Computed values

Task: estimate the r2SCAN result for a Ga atom (neighbours O at 1.85 and 1.88 Å; H at 1.71 Å; nearest metal Ga at 3.01 Å; 1.71 Å from the defect) with the most spin in its sphere at an O vacancy holding one H (charge 0; as H on metal; the missing O was bonded to 3 Ga; nearest metals Ga at 1.9 Å, Ga at 2.2 Å, Ga at 2.3 Å, Ga at 3.0 Å and Ga at 3.5 Å) in amorphous Ga2O3 (remark: not checked against measurements; a learned potential made the glass; this method's Ga and In couplings were 30 to 70% too small in two measured radicals; the isotropic part lacks core polarization; this form is never the stable one in HSE06).
Answer: ⁶⁹Ga isotropic hyperfine coupling constant 4263 MHz, smallest-magnitude principal component of the ⁶⁹Ga HFC tensor 4184 MHz, ⁶⁹Ga hyperfine coupling Ayy (intermediate-magnitude principal value) 4187 MHz and largest-magnitude principal value of the ⁶⁹Ga hyperfine tensor 4419 MHz